Calculated properties

WC gives SnS$_2$ [I-42d] (remark: doubtful: it relaxed to a cell whose proportions differ from the given one's by over 8%) a calculated E$_g$^dir of 1.701 eV. In the lab, SnS2 (CdI2 type (C6), P-3m1) shows a smallest direct gap of 2.88 eV (direct transition, optical absorption).
PET-OMat-S (machine-learned potential) predicts that Cu3Ni3In2Sb2 [Pmm2] has a bulk modulus B$_0$ of 101 GPa.